DFT results

| formula | space group | functional | remark | calculated energy band gap [eV] |
|---|---|---|---|---|
| Li2PbZrF8 | I-4 | HSE | - | 6.71 |
| filled skutterudite BaRu4P12 | - | HSE | - | 0.00 |
| FeAsO4 (ferric arsenate) | P6422 | HSE | - | 4.51 |
| Cs3Tm2BiSe6 | C2/m | r2SCAN+rVV10 | 4f levels left out | 2.56 |